First-principles data

| formula | space group | theory | result |
|---|---|---|---|
| NaZr2(PO4)3 | R-3c | DFT-r2SCAN | mean Bader basin volume V_Bader of Na 10.0 Å³; mean Bader basin volume V_Bader of Zr 10.0 Å³; mean Bader basin volume V_Bader of P 2.8 Å³; mean Bader basin volume V_Bader of O 17.4 Å³ |
| HfV2Al4 | I4/mmm | DFT-r2SCAN | mean Bader basin volume V_Bader of Hf 16.5 Å³; mean Bader basin volume V_Bader of V 13.4 Å³; mean Bader basin volume V_Bader of Al 16.8 Å³ |
| SrInAsO | P6_3mc | DFT-r2SCAN | mean Bader basin volume V_Bader of Sr 19.3 Å³; mean Bader basin volume V_Bader of In 20.7 Å³; mean Bader basin volume V_Bader of As 33.6 Å³; mean Bader basin volume V_Bader of O 19.2 Å³ |
| K2TlBi | Pbcm | r2SCAN+rVV10 | mean Bader basin volume V_Bader of K 24.5 Å³; mean Bader basin volume V_Bader of Tl 42.3 Å³; mean Bader basin volume V_Bader of Bi 58.8 Å³ |
| Mg3GaN | Pm-3m | DFT-r2SCAN | mean Bader basin volume V_Bader of Mg 5.9 Å³; mean Bader basin volume V_Bader of Ga 39.3 Å³; mean Bader basin volume V_Bader of N 20.4 Å³ |
| La2Sc3Pt4 | P2_1/c | DFT-r2SCAN | mean Bader basin volume V_Bader of La 21.8 Å³; mean Bader basin volume V_Bader of Sc 11.3 Å³; mean Bader basin volume V_Bader of Pt 30.1 Å³ |
| Ta2VB6 | P6/mmm | DFT-r2SCAN | mean Bader basin volume V_Bader of Ta 11.2 Å³; mean Bader basin volume V_Bader of V 8.6 Å³; mean Bader basin volume V_Bader of B 8.0 Å³ |
| Cs2NaP7 | P2_1/c | r2SCAN+rVV10 | mean Bader basin volume V_Bader of Cs 39.4 Å³; mean Bader basin volume V_Bader of Na 10.4 Å³; mean Bader basin volume V_Bader of P 28.6 Å³ |
| PtC10N2H8Cl4 | P-1 | r2SCAN+rVV10 | mean Bader basin volume V_Bader of N 11.4 Å³; mean Bader basin volume V_Bader of H 5.8 Å³; mean Bader basin volume V_Bader of Pt 21.2 Å³; mean Bader basin volume V_Bader of C 9.9 Å³; mean Bader basin volume V_Bader of Cl 29.6 Å³ |
| CsPaCl6 | F-43m | r2SCAN+rVV10 | mean Bader basin volume V_Bader of Cs 37.0 Å³; mean Bader basin volume V_Bader of Pa 17.4 Å³; mean Bader basin volume V_Bader of Cl 33.5 Å³ |
| Sr2CuO2(CO3) | I-42m | r2SCAN+U | mean Bader basin volume V_Bader of Sr 16.7 Å³; mean Bader basin volume V_Bader of Cu 10.2 Å³; mean Bader basin volume V_Bader of C 2.8 Å³; mean Bader basin volume V_Bader of O 13.7 Å³ |
| SrRuTaO6 | P312 | DFT-r2SCAN | mean Bader basin volume V_Bader of Sr 17.7 Å³; mean Bader basin volume V_Bader of Ru 9.9 Å³; mean Bader basin volume V_Bader of Ta 9.1 Å³; mean Bader basin volume V_Bader of O 15.1 Å³ |